Calculated properties

r2SCAN predicts that an O atom (bonded to 1 In, 1 Ga and 1 Zn; 2.34 Å from the defect) at interstitial H (charge -1; as a hydroxyl; nearest metals Zn at 2.3 Å, In at 2.6 Å, In at 2.7 Å, In at 2.8 Å and Ga at 2.9 Å) in low-density amorphous InGaZnO4 (4.75 g/cm³) (remark: such values missed their lab check; a learned potential made the glass; metals trap two of the electrons, and in HSE06 such forms are almost never as stable as charge +1; includes a lasting rearrangement of the glass) has a ¹⁷O quadrupolar coupling constant C_Q of 3.77 MHz and an EFG asymmetry parameter η of 0.46.